Simulation summary

rhombohedral Ca2RhIn3 [R-3m], zirconium dopant on a calcium site, 1 in 8; DFT (r2SCAN); density of electronic states g(E) within roughly 0.4 eV on either side of the Fermi level: 0.517 states/eV per atom
rhombohedral Nb2AuC [R-3m]; hybrid DFT (HSE06); density of electronic states g(E) within roughly 0.4 eV on either side of the Fermi level: 0.409 states/eV per atom
trigonal HfNi2As2 [P-3m1], cobalt dopant on a nickel site, 1 in 12; hybrid DFT (HSE06); density of electronic states g(E) within roughly 0.4 eV on either side of the Fermi level: 0.407 states/eV per atom
monoclinic TiSn2TaSe8 [C2/m], neutral tin on the selenium site (site 3 of 4), 24-atom cell; rVV10; density of electronic states g(E) within roughly 0.4 eV on either side of the Fermi level: 0.461 states/eV per atom
trigonal Mg6La2Si3 [P31m], neutral silicon on the magnesium site (7-fold site), 66-atom cell; DFT (r2SCAN); density of electronic states g(E) within roughly 0.4 eV on either side of the Fermi level: 0.228 states/eV per atom
cubic HfFe4Ni [F-43m]; hybrid DFT (HSE06); density of electronic states g(E) within roughly 0.4 eV on either side of the Fermi level: 0.568 states/eV per atom; spin polarization near the Fermi level: -41.53 %; largest atomic spin magnetic moment: 2.933 μ_B; energy of mixing ΔE_mix (reference states: HfFe5 and HfNi5, both in space group F-43m): 152.4 meV per atom
rhombohedral Zr2InC [R-3m]; DFT (LDA); density of electronic states g(E) within roughly 0.4 eV on either side of the Fermi level: 0.371 states/eV per atom
FeCo3Si4 [R3]; hybrid DFT (HSE06); density of electronic states g(E) within roughly 0.4 eV on either side of the Fermi level: 0.121 states/eV per atom; spin polarization near the Fermi level: 97.62 %; largest atomic spin magnetic moment: 1.097 μ_B
orthorhombic Ta8Pt [Fmmm], tungsten dopant on a tantalum site (next to 8 Ta), 1 in 32; DFT-PBEsol; density of electronic states g(E) within roughly 0.4 eV on either side of the Fermi level: 0.850 states/eV per atom
Ge3Bi2Te6 [Cm]; DFT (LDA); density of electronic states g(E) within roughly 0.4 eV on either side of the Fermi level: 0.266 states/eV per atom
monoclinic Mo5Ag [C2/m], neutral silver on the molybdenum site (site 3 of 3), 36-atom cell; DFT-PBEsol; density of electronic states g(E) within roughly 0.4 eV on either side of the Fermi level: 0.683 states/eV per atom
rutile-type RuO2, nitrogen dopant on an oxygen site, 6.25% N; r2SCAN+rVV10; density of electronic states g(E) within roughly 0.4 eV on either side of the Fermi level: 0.600 states/eV per atom
MgSc3N [Pm-3m], neutral N vacancy, 35-atom cell; DFT (LDA); density of electronic states g(E) within roughly 0.4 eV on either side of the Fermi level: 0.973 states/eV per atom
tetragonal CaSc2Pt3 [P4/mmm], strontium dopant on a calcium site, 1 in 4; SCAN+rVV10; density of electronic states g(E) within roughly 0.4 eV on either side of the Fermi level: 0.476 states/eV per atom
monoclinic Au3Sb2 [P2_1/c]; DFT-PBEsol; density of electronic states g(E) within roughly 0.4 eV on either side of the Fermi level: 0.359 states/eV per atom
A15 Nb3Al [Pm-3n], palladium dopant on an aluminum site, 1 in 16; hybrid DFT (HSE06) (remark: doubtful: the cell isn't fully relaxed); density of electronic states g(E) within roughly 0.4 eV on either side of the Fermi level: 0.907 states/eV per atom
Ba3Au2Zn2P4 [P-3m1]; HSEsol; density of electronic states g(E) within roughly 0.4 eV on either side of the Fermi level: 0.098 states/eV per atom
monoclinic PdZrMoSe6 [Cm], neutral vacancy on the selenium sublattice (site 1 of 6), 27-atom cell; OFR2; density of electronic states g(E) within roughly 0.4 eV on either side of the Fermi level: 0.311 states/eV per atom
tetragonal Pd2Cu [I4/mmm], zinc dopant on a copper site, 1 in 9; DFT (r2SCAN) (remark: doubtful); density of electronic states g(E) within roughly 0.4 eV on either side of the Fermi level: 0.963 states/eV per atom
β-MoB2, palladium dopant on a molybdenum site, 12.5% Pd; TM; density of electronic states g(E) within roughly 0.4 eV on either side of the Fermi level: 0.366 states/eV per atom
rhombohedral HfZrAsP [R3m], neutral vacancy on the zirconium sublattice, 28-atom cell; DFT (r2SCAN); density of electronic states g(E) within roughly 0.4 eV on either side of the Fermi level: 0.307 states/eV per atom
tetragonal Rh14CuAl [P4/mmm], neutral vacancy on the rhodium sublattice (site 3 of 5), 32-atom cell; DFT-PBEsol; density of electronic states g(E) within roughly 0.4 eV on either side of the Fermi level: 1.296 states/eV per atom
trigonal Mo2Zn9Al3 [P-3m1], neutral vacancy on the molybdenum sublattice, 42-atom cell; DFT (r2SCAN); density of electronic states g(E) within roughly 0.4 eV on either side of the Fermi level: 0.273 states/eV per atom
rhombohedral Sc3InO [R-3m], nitrogen dopant on an oxygen site, 1 in 7; DFT-PBEsol; density of electronic states g(E) within roughly 0.4 eV on either side of the Fermi level: 0.632 states/eV per atom